clean, distorted cubic TaN(100) surface, surface Ta atom (bonded to 5 N, and to F of the adsorbate; 0.7 Å below the adsorbate-free surface's top heavy atom; one of 3 alike) beside reacted MoF6 (split into F5Mo (on N and Ta) and F (on Ta)), coverage 0.65 per nm²; r²SCAN on r²SCAN+rVV10 geometries (remark: the thin slab distorts; the surface is metastable, as it has a lower form; other products may be lower); Bader charge of Ta (ground state): 2.04 e; Bader charge of Ta (with the core hole, counting its charge): 1.53 e; range of the initial-state Ta 4f7/2 shifts over the like atoms (highest less lowest): 0.17 eV